SrAg6F8 (R-3), Cl substituting for F (7-fold site), 1 in 24 by r²SCAN+D3(BJ)-ATM (remark: doubtful: it includes the strain energy of another functional's geometry) → ΔE_sub 1.2 eV
ordered GaP0.4Sb0.6 (R3m), (11-20) surface, 4.1 Å thick film by hybrid DFT (HSE06) → VBM depth below vacuum 5.5 eV
Cd7Se3Te4 (R3m), S incorporated on the Te sublattice (site 1 of 4), 1 out of 12 by DFT (r2SCAN) → unit cell dimension a 4.487 angstrom, c 76.86 angstrom, average distance from the dopant site to its 4 nearest neighbors 2.574 angstrom, atomic volume change ΔΩ/Ω0 -1.554 %
lead iron tantalate (Pb2FeTaO6) (I4/m) by rMS-RPBEl (remark: not the ground state) → net spin moment 0.5 μB per atom
YRh2PdGa4 (R-3m) by DFT (PBEsol) → density of states within about 0.2 eV of the Fermi energy 0.445 states/eV per atom, arithmetic mean of the Voigt and Reuss shear moduli 43.99 GPa, Young's modulus (Voigt–Reuss–Hill average) 118.0 GPa, C11 232.9 GPa, C12 114.1 GPa, C13 81.37 GPa
beta-germanium nitride, Sc incorporated on the Ge sublattice, 1 out of 12 by DFT (r2SCAN) → net spin magnetization integrated over the cell 1 Bohr magnetons, largest local spin magnetic moment μ_spin 0.304 Bohr magnetons
Cd2Hg8S5Se5 (Cm) by hybrid DFT (HSE06) → computed maximum bandgap in the neighbourhood of the Fermi energy 0.362 eV, computed E_LUMO − E_HOMO 0.362 eV
In2GaAs2Sb (I-4m2), (100) surface, 8.6 Å thick film by DFT (PBEsol) → surface energy 0.5 J/m2
europium hydride bromide (EuHBr) (P4/nmm), (100) surface, 10.1 Å thick film by TASK → VBM depth below vacuum 1.7 eV
SrCu3, slab cut parallel to the (11-20) plane, ~10 Å thick, outermost Cu replaced by Zn by vdW-DF2 → E_vac − EF 3.6 eV
TiRh6Al5 (Cmmm) by mBEEF → computed band gap Eg 0.0 eV
ordered MoAs1.5P0.5 (P1) by hybrid DFT (HSE06) (remark: doubtful: it includes the strain energy of another functional's geometry) → E_form -0.4 eV/atom
platinum diselenide (PtSe2) (R-3m), ultrathin sheet, layer number N = 1 by HSE12s → EA 4.2 eV
Na2SVO4F3 (P-1) by hybrid DFT (HSE06) (remark: doubtful) → computed maximum bandgap in the neighbourhood of the Fermi energy 3.325 eV
RuIrO4 (Cmmm), (010) surface, 6.3 Å film by DFT (PBEsol) → density of states within about 0.2 eV of the Fermi energy 0.587 states/eV per atom
orthorhombic CaZrO3 (Pnma), (001) surface, 11.1 Å film by MACE-MPA-0 (machine-learned potential) → surface energy 1.0 J/m2
YScCSe (R3m) by HISS → computed Eg (direct) 1.646 eV, hole eff. mass (directional harmonic avg.) 0.427 mₑ
SrCa4Ag2 (P21/m), neutral Ca vacancy defect (3-fold site), 28-atom simulation cell by DFT (PBEsol) → density of states within about 0.4 eV of the Fermi energy 0.864 states/eV per atom
Cs4CuBr3 (Cmmm) by hybrid DFT (HSE06) → computed band gap Eg 2.7 eV
Pd4Ag (R-3m), (10-11) surface, 4.8 Å thick film by DFT (r2SCAN) → E_vac − EF 5.0 eV
hexagonal potassium bismuthide (P63/mmc) by HISS+SOC → computed band gap Eg 0.2 eV
L12 FePd3 by BEEF-vdW → density of states within about 0.4 eV of the Fermi energy 1.009 states/eV per atom, spin polarization near EF -57.20 %, largest local spin magnetic moment μ_spin 3.211 Bohr magnetons; vs observed: ordered moment 2.73 μB (Cu3Au type, for Fe, 300 K, neutron diffraction and magnetization)
Heusler FeCo2Ge (Fm-3m), Re incorporated on the Fe sublattice, 1 out of 8 by DFT (PBEsol) → density of states within about 0.4 eV of the Fermi energy 1.085 states/eV per atom, spin polarization near EF -65.27 %, net spin magnetization integrated over the cell 42.08 Bohr magnetons, largest local spin magnetic moment μ_spin 2.829 Bohr magnetons
Nb2PtGa3 (P63/mmc) by PET-MAD-S 1.6 (machine-learned potential) (remark: without LO-TO splitting) → ω_max(Γ) 320 cm⁻¹
BaAu2SiSe4 (I222) by DFT (PBEsol) (remark: without LO-TO splitting) → ω_max(Γ) 403 cm⁻¹
TaNbSi2P2 (P4mm), neutral Ta vacancy defect, 24-atom simulation cell by DFT (r2SCAN) → mean outward displacement of first-shell atoms from the defect site -0.006 angstrom, largest displacement magnitude among host-lattice atoms 0.148 angstrom
BaAuGe (P213), Sb incorporated on the Ge sublattice, 1 out of 8 by hybrid DFT (HSE06) → density of states within about 0.4 eV of the Fermi energy 0.382 states/eV per atom
CuClI (P-1), (100) surface, 12.0 Å thick film by HSEsol (remark: doubtful: the run may have ended in a false, metastable or unconverged electronic or spin state) → computed band gap Eg 0.0 eV
NbInS2 (P-6m2), (11-20) surface, 6.6 Å thick film by hybrid DFT (HSE06) → density of states within about 0.2 eV of the Fermi energy 0.264 states/eV per atom
PdAgZnIn (F-43m), (110) surface, 6.8 Å thick film by DFT (r2SCAN) → E_vac − EF 4.5 eV
AuAsTe (Cm), (010) surface, 8.0 Å film by HSE03+SOC → density of states within about 0.2 eV of the Fermi energy 0.270 states/eV per atom
Rh3Cu (I4/mmm), neutral Rh vacancy defect (site 1 of 2), Cu-rich limit, 32-atom supercell by DFT (r2SCAN) → energy of formation 2.3 eV